DFT results

- TiPt3Al2 in P-3m1, no. 164: DFT-r2SCAN density of states at the Fermi level 0.52 per eV per atom
- Sr2Pd4Sn3 in Cmce, no. 64: DFT-r2SCAN density of states at the Fermi level 0.43 per eV per atom
- Nb2Mn3Ru in C2/m, no. 12: DFT-r2SCAN density of states at the Fermi level 1.04 per eV per atom
- Y4SiCSb in Cmcm, no. 63: DFT-r2SCAN density of states at the Fermi level 0.55 per eV per atom
- UCrC2 in Pnma, no. 62: DFT-r2SCAN density of states at the Fermi level 0.42 per eV per atom
- BaAu2Ge2 in P4/nmm: DFT-r2SCAN density of states at the Fermi level 0.41 per eV per atom
- MoMn4Ru in F-43m, no. 216: DFT-r2SCAN density of states at the Fermi level 0.98 per eV per atom
- Nb5VRu2 in I4/mmm, no. 139: DFT-r2SCAN density of states at the Fermi level 0.53 per eV per atom
- Sr6Ge2ON in Fm-3m, no. 225: r2SCAN+rVV10 density of states at the Fermi level 0.53 per eV per atom
- TbAl2Ge2 in P-3m1, no. 164: DFT-r2SCAN density of states at the Fermi level 0.29 per eV per atom
- Y6PtP2S3 in C2/m: DFT-r2SCAN density of states at the Fermi level 0.47 per eV per atom
- Sr2LuIrO6 in P21/c: DFT-r2SCAN density of states at the Fermi level 0.32 per eV per atom
- Y2Au4InGa3 in P-4m2, no. 115: DFT-r2SCAN density of states at the Fermi level 0.43 per eV per atom
- ZrNbC2 in P4/mmm, no. 123: DFT-r2SCAN density of states at the Fermi level 0.30 per eV per atom
- MgHf2Rh3 in P4/mmm: DFT-r2SCAN density of states at the Fermi level 0.47 per eV per atom
- Y3TeO7 in Cmcm, no. 63: DFT-r2SCAN density of states at the Fermi level 0.15 per eV per atom
- CaNiGa4 in Cmcm, no. 63: DFT-r2SCAN density of states at the Fermi level 0.31 per eV per atom
- YAgGa2 in Pnma: DFT-r2SCAN density of states at the Fermi level 0.092 per eV per atom
- YGe in Pnma, no. 62: DFT-r2SCAN density of states at the Fermi level 0.41 per eV per atom
- LaPtAl4 in Cmcm, no. 63: DFT-r2SCAN density of states at the Fermi level 0.33 per eV per atom
- Mg8NiRh2 in C2/m, no. 12: DFT-r2SCAN density of states at the Fermi level 0.35 per eV per atom
- Mn2AsTe2 in R-3m, no. 166: r2SCAN+rVV10 density of states at the Fermi level 0.39 per eV per atom
- Zn2InGa in Cmcm: DFT-r2SCAN density of states at the Fermi level 0.32 per eV per atom
- Pu7SeBr12 in R-3, no. 148: r2SCAN+U density of states at the Fermi level 0.23 per eV per atom